Q: What does HSE give for Si on B's site in BN (space group F-43m) (charge 0, spin 1/2, about C3v symmetry, nucleus: B with 4 N at 1.54 to 1.57 Å, 2.61 Å from the atom with the most spin, mean of 6 alike) (remark: this charge is never the stable one; the cell is far too small for this state)?
A: The e²qQ/h for ¹¹B is 0.51 MHz, the ηQ is 0.77, the atomic spin population (Voronoi partitioning) is 0.010 electrons and the l = 1 component of the spin population in the atom's PAW sphere is 0.003 electrons.